## CaScO(BO₃) [Pnma]
r²SCAN results
electric field gradient V_zz at Ca: -2.53 ×10²¹ V/m²
EFG asymmetry parameter η at the Ca site: 0.27
Ca quadrupolar coupling constant C_Q (absolute value): 2.50 MHz
maximum calcium nuclear quadrupole resonance (NQR) frequency: 0.531 MHz
electric field gradient V_zz at Sc: 4.95 ×10²¹ V/m²
EFG asymmetry parameter η at the Sc site: 0.10

## YScNi₂Al₄ [Amm2]
r²SCAN results
electric field gradient V_zz at Y: -6.99 ×10²¹ V/m²
EFG asymmetry parameter η at the Y site: 0.97
electric field gradient V_zz at Sc: -3.38 ×10²¹ V/m²
EFG asymmetry parameter η at the Sc site: 0.49
Sc quadrupolar coupling constant C_Q (absolute value): 18.0 MHz
maximum scandium nuclear quadrupole resonance (NQR) frequency: 3.76 MHz

## Sr₃BiAlO₆ [P2₁/c]
r²SCAN results
electric field gradient V_zz at Bi: -52.0 ×10²¹ V/m²
EFG asymmetry parameter η at the Bi site: 0.22
Bi quadrupolar coupling constant C_Q (absolute value): 531 MHz
maximum bismuth nuclear quadrupole resonance (NQR) frequency: 88.1 MHz
electric field gradient V_zz at Al: 3.01 ×10²¹ V/m²
EFG asymmetry parameter η at the Al site: 0.14

## YZn9In2 [R-3m]
r²SCAN results
electric field gradient V_zz at Y: 2.51 ×10²¹ V/m²
EFG asymmetry parameter η at the Y site: 0.00
electric field gradient V_zz at In: -5.39 ×10²¹ V/m²
EFG asymmetry parameter η at the In site: 0.00
In quadrupolar coupling constant C_Q (absolute value): 101 MHz
maximum indium nuclear quadrupole resonance (NQR) frequency: 16.8 MHz

## Ca2AuBi [P4/mmm]
r²SCAN+rVV10 results
electric field gradient V_zz at Ca: -0.47 ×10²¹ V/m²
EFG asymmetry parameter η at the Ca site: 0.00
Ca quadrupolar coupling constant C_Q (absolute value): 0.464 MHz
maximum calcium nuclear quadrupole resonance (NQR) frequency: 0.099 MHz
electric field gradient V_zz at Bi: -34.3 ×10²¹ V/m²
EFG asymmetry parameter η at the Bi site: 0.00

## CaVF₄ [I4₁md]
r²SCAN+U results
electric field gradient V_zz at Ca: 3.52 ×10²¹ V/m²
EFG asymmetry parameter η at the Ca site: 0.03
Ca quadrupolar coupling constant C_Q (absolute value): 3.47 MHz
maximum calcium nuclear quadrupole resonance (NQR) frequency: 0.744 MHz
electric field gradient V_zz at V: -0.71 ×10²¹ V/m²
EFG asymmetry parameter η at the V site: 0.10

## ScMn2Pd8 [C2/m]
r²SCAN results
electric field gradient V_zz at Sc: 0.34 ×10²¹ V/m²
EFG asymmetry parameter η at the Sc site: 0.63
Sc quadrupolar coupling constant C_Q (absolute value): 1.82 MHz
maximum scandium nuclear quadrupole resonance (NQR) frequency: 0.375 MHz
electric field gradient V_zz at Mn: -1.44 ×10²¹ V/m²
EFG asymmetry parameter η at the Mn site: 0.26

## Ti₄InAl [C2/m]
r²SCAN results
electric field gradient V_zz at In: 14.1 ×10²¹ V/m²
EFG asymmetry parameter η at the In site: 0.15
In quadrupolar coupling constant C_Q (absolute value): 264 MHz
maximum indium nuclear quadrupole resonance (NQR) frequency: 43.9 MHz
electric field gradient V_zz at Al: 2.15 ×10²¹ V/m²
EFG asymmetry parameter η at the Al site: 0.23

## C₂H₈AgClN₂O₄ [P2₁/c]
r²SCAN+rVV10 results
electric field gradient V_zz at Ag: -24.1 ×10²¹ V/m²
EFG asymmetry parameter η at the Ag site: 0.26
electric field gradient V_zz at Cl: 0.51 ×10²¹ V/m²
EFG asymmetry parameter η at the Cl site: 0.74
Cl quadrupolar coupling constant C_Q (absolute value): 0.999 MHz
maximum chlorine nuclear quadrupole resonance (NQR) frequency: 0.543 MHz

## Mg₂NiIrAs₂ [Ibam]
r²SCAN results
electric field gradient V_zz at Mg: -1.46 ×10²¹ V/m²
EFG asymmetry parameter η at the Mg site: 0.01
Mg quadrupolar coupling constant C_Q (absolute value): 7.04 MHz
maximum magnesium nuclear quadrupole resonance (NQR) frequency: 2.11 MHz
electric field gradient V_zz at Ni: -2.27 ×10²¹ V/m²
EFG asymmetry parameter η at the Ni site: 0.49

## C₁₃H₈ClNO₃ [P1̄]
r²SCAN+rVV10 results
electric field gradient V_zz at N: -1.90 ×10²¹ V/m²
EFG asymmetry parameter η at the N site: 0.22
N quadrupolar coupling constant C_Q (absolute value): 0.939 MHz
maximum nitrogen nuclear quadrupole resonance (NQR) frequency: 0.756 MHz
electric field gradient V_zz at Cl: 35.9 ×10²¹ V/m²
EFG asymmetry parameter η at the Cl site: 0.10

## C₁₈H₃₆La₂O₁₈S₆ [P1̄]
r²SCAN+rVV10 results
electric field gradient V_zz at La: 5.75 ×10²¹ V/m²
EFG asymmetry parameter η at the La site: 0.70
La quadrupolar coupling constant C_Q (absolute value): 28.6 MHz
maximum lanthanum nuclear quadrupole resonance (NQR) frequency: 5.82 MHz